Computed values

GGA-PBE gives monoclinic Sc3In2N5 (C2/m) a computed E_gap of 1.42 eV.